First-principles data

crystal & symmetry & functional & bulk modulus B [GPa] \\
\hline
orthorhombic Co$_6$Fe$_5$Si & Immm & r²SCAN & 204 \\
orthorhombic Pt$_3$Ni$_7$ & Pmm2 & r²SCAN & 222 \\
Ta5GaB2 & I4/mcm & r²SCAN & 236 \\
cubic OsMoV$_2$ & Fm$\bar{3}$m & r²SCAN & 280 \\